{"formula": "CsAgAlF6", "sg": "C2, no. 5", "xc": "optB88-vdW", "N(E) within ~0.2 eV of EF [states/eV per atom]": 0.743}